compound  space group  system  functional  remark  result  experiment
C₈H₂₈F₆N₂O₄V₂  P1̄  -  optB88-vdW  -  volume 8.6 Å³ per atom  -
AgSeO2F  P21/m  -  SevenNet-0 (machine-learned potential)  without LO-TO splitting  highest zone-center phonon 785 cm⁻¹  -
FeCo2NiPd  P-1  P-1 order with 80% unlike pairs  EAM (force field)  -  volume 12.0 Å³ per atom  -
LiYbAg₂Sb₂  P3̄m1  -  r²SCAN  -  volume 22.2 Å³ per atom  -
hexagonal La₂O₃  P3̄m1  +1.5% shear, axes [11̄00] and [0001]  HSE  -  calculated smallest direct gap 5.404 eV; energy relative to the unstrained cell 0.750 meV/atom; shear stress 0.950 GPa  La2O3 (C-form, Ia-3): optical gap 5.6 eV (film, onset of strong absorption, UV absorption edge)
NbS₂  R3̄m  -1.2% biaxial strain parallel to (0001)  r2SCAN+D3(BJ)  -  density of states within about 0.2 eV of the Fermi level 0.573 states/eV per atom; mean Fermi velocity 4.551 10⁵ m/s; energy relative to the unstrained cell 3.425 meV/atom; mean in-plane stress, positive in tension -2.370 GPa  -
Ga₈P₂As₄BiSb  I4̄2m  -  PET-OMat-S (machine-learned potential)  -  formation energy -0.24 eV per atom  -
Cs₃MoO₃H₃  R3  -  AM05  -  electron effective mass 1.08 electron masses  -
BaZr₄O₉  Pmmn  lattice parameters set to BaTi₄O₉ values  GGA-PBEsol  -  electron effective mass 1.08 electron masses  -
CrIr₄Rh₂Pd  P4̄m2  -  PET-OMat-S (machine-learned potential)  -  shear modulus (Hill average) 160.7 GPa; Young's modulus (Hill average) 403.1 GPa; elastic constant C11 426.8 GPa; elastic constant C12 200.8 GPa; elastic constant C13 191.9 GPa; elastic constant C33 438.6 GPa  -
CuInSn  Fmm2  -  DFT-LDA  -  density of states within about 0.4 eV of the Fermi level 0.360 states/eV per atom  -
CaO  Pm3̄m  -  HSE  -  electron effective mass 0.59 electron masses  CaO (phase not stated): electron mass 0.68 m_e (700 to 800 K, polaron, Hall mobility)